DFT results

With r2SCAN, we obtain for CdGa32Al3N36 (space group P3) a shear modulus of 102 GPa and a Young's modulus of 261 GPa.
With r2SCAN, we obtain for tetragonal C2MoTi (space group I41/amd, #141) a shear modulus of 206 GPa and a Young's modulus of 507 GPa.
Calculations on trigonal Cs2Mg2O12PtSb2Ti (space group P312, #149) with r2SCAN yield a shear modulus of 25 GPa and a Young's modulus of 66 GPa.
With r2SCAN+U, we obtain for elpasolite CrF6NaRb2 a shear modulus of 29 GPa and a Young's modulus of 73 GPa.
With r2SCAN+rVV10, we obtain for rhombohedral F2HfN8Y8 (space group R3m, #160) a shear modulus of 103 GPa and a Young's modulus of 250 GPa.
With r2SCAN+rVV10, we obtain for rhombohedral BaO6SrTeZn (space group R-3, #148) a shear modulus of 52 GPa and a Young's modulus of 136 GPa.
With r2SCAN, we obtain for orthorhombic ordered In0.5Al0.5N (space group Pmc21, #26) a shear modulus of 85 GPa and a Young's modulus of 220 GPa.
Calculations on tetragonal Hg5In2S8 (space group I-4m2, #119) with r2SCAN+rVV10 yield a shear modulus of 15 GPa and a Young's modulus of 39 GPa.
With r2SCAN, we obtain for rhombohedral Cd7GeSiTe31Zn24 (space group R3m, #160) a shear modulus of 22 GPa and a Young's modulus of 57 GPa.
Calculations on tetragonal F12Mg3Mo2 (space group P-421m, #113) with r2SCAN yield a shear modulus of 24 GPa and a Young's modulus of 66 GPa.
With r2SCAN, we obtain for orthorhombic Sb3TaZr5 (space group Immm, #71) a shear modulus of 41 GPa and a Young's modulus of 110 GPa.
With r2SCAN, we obtain for Cs2ZrTe3O12 (space group P4332) a shear modulus of 84 GPa and a Young's modulus of 204 GPa.